At the r2SCAN level, tantalum manganese gallium carbide (Ta3MnGa2C2) (#156) shows a lattice constant a of 3.094 Å and a lattice constant c of 13.20 Å.
At the HSE06 level, ordered Al0.6Ga0.4P (#44) shows a theoretical band gap of 2.27 eV.
According to r2SCAN+SOC, a neutral V_Ti center in Zr-Ti-In compound ZrTi2In5 (#139) (32-atom supercell) has a density of states within about 0.4 eV of the Fermi level of 0.522 states/eV per atom.
According to r2SCAN, ScZrCoSi2 (C2/m) has a theoretical band gap of 0.00 eV.
According to r2SCAN, the (100) surface of V3Mo8 (C2/m) (4.7 Å film) has a surface energy of 3.22 J/m².
At the r2SCAN level, a (110)-oriented surface of barium iron bismuth oxide (Ba2FeBiO6) (#225) (5.8 Å thick film) (remark: not the ground state) shows a surface energy of 0.62 J/m².
According to PBEsol, a (10-10)-oriented surface of scandium gallium oxide (Sc3GaO) (#194) (5.3 Å thick film) has a work function of 3.98 eV.
According to r2SCAN, a neutral V_In center (site 4 of 5) in ordered In0.625Al0.375Sb (#8) (48-atom supercell) has a mean outward shift of the defect site's first shell of neighbours of -0.428 Å and a largest shift of a host atom of 0.442 Å.
According to r2SCAN, the (110) surface of MoCr (Pm-3m) (8.4 Å film) has a theoretical band gap of 0.00 eV.
According to PBEsol, a neutral Ir vacancy in CaTiIr2Ge (I-4m2) (25-atom cell) has a density of states within about 0.4 eV of the Fermi level of 0.722 states/eV per atom.
At the r2SCAN level, C49 HfGe2 shows a density of states within about 0.4 eV of the Fermi level of 0.264 states/eV per atom.
According to PBEsol, a neutral V_Hf center in Sc-Hf-Ir compound ScHf2Ir9 (#123) (24-site supercell, all Δμ = 0 relative to the elemental phases) has a formation energy of 6.18 eV.